r2SCAN+rVV10 with HSE06 band edges predicts that the Al(110)/1L-MoS2 contact (remark: this method failed a lab check: a barrier's change between two contacts, against spectra) has an electron barrier of 0.322 eV and a hole barrier of 1.756 eV.
r2SCAN with HSE06 band edges gives IrSi on top of CdSe(000-1) (remark: this method failed a lab check: a barrier's change between two contacts on one III–V crystal; this method failed a lab check: a barrier's change between two nitrides or other such compounds on Si or Ge) an electron barrier of 0.30 eV and a hole barrier of 1.12 eV.